First-principles data

According to r²SCAN+D3(BJ), a neutral nitrogen interstitial in rhombohedral Sc8CN3S3 [R-3m] (calculated in a cell of 30 atoms) has a density of states within about 0.4 eV of the Fermi level of 0.283 states/eV per atom.
According to DFT-PBEsol, orthorhombic Ru5Si3 [Pbam] has a density of states within about 0.4 eV of the Fermi level of 0.784 states/eV per atom.
At the DFT-HSE06 level, tantalum at the niobium position in tetragonal Ti2NbZn [P4/mmm] (1-in-8 replacement) shows a density of states within about 0.4 eV of the Fermi level of 0.698 states/eV per atom.
At the r²SCAN+SOC level, tetragonal Si11C [P-4m2] shows a density of states within about 0.4 eV of the Fermi level of 0.044 states/eV per atom.
According to DFT-HSE06, a neutral vacant zirconium site (13-fold site) in tetragonal MgZr2Pt [P4mm] (calculated in a cell of 32 atoms) has a density of states within about 0.4 eV of the Fermi level of 0.496 states/eV per atom.
At the BEEF-vdW level, Ti6V2CN3 [Cm] shows a density of states within about 0.4 eV of the Fermi level of 0.670 states/eV per atom.
At the TM level, tetragonal Ta3Mo3CN3 [P4mm] shows a density of states within about 0.4 eV of the Fermi level of 0.402 states/eV per atom.
According to DFT (LDA), orthorhombic Ca2Ni [Pnma] has a density of states within about 0.4 eV of the Fermi level of 0.840 states/eV per atom.